Calculated properties

B3LYP run on SnSi5N8 (Pm), Se_N defect (site 6 of 8), 1/16 substitution finished: calculated gap between filled and empty levels = 1.329 eV, net spin moment of the cell = 1 μB, largest spin moment on one atom = 0.301 μB